Simulation summary

surface reaction CH₃NC(CH₃)O* + O* ⟶ CH₃C(O)NCH₂* + OH* on the Ru(101̄5) slab by RPBE//rev-vdW-DF2 (remark: not checked against measurements) -> ΔE of reaction with adsorbates at infinite separation 0.43 eV
reaction H2O* + O* → 2 OH* on Mo/Si-terminated tetragonal MoSi2(110) by RPBE//rev-vdW-DF2 (remark: not checked against measurements) -> ΔE of reaction with adsorbates at infinite separation 0.09 eV
a-HfO₂ with an OH site density of 6.7 sites/nm², reaction [C4H4N]* + HfCl4 → Cl* + [C4H4N]HfCl3 at a full inhibitor layer of pyrrole (bound by pyrrole + OH* → C4H4N* + H2O; 3.3 per nm²), 1.19 nm² supercell by HSE06-D3(BJ)//r2SCAN+rVV10 (remark: not checked against measurements; in the adsorbed product the ligand only bridges to the surface; one patch of a glass that a learned potential made; other bonds change too) -> reaction energy from the separated reactants to the adsorbed products -1.13 eV
dissociation step *COOH → *CO + *OH on the (211) facet of Rh by rev-vdW-DF2 (remark: not checked against measurements) -> ΔE of reaction with adsorbates at infinite separation -0.97 eV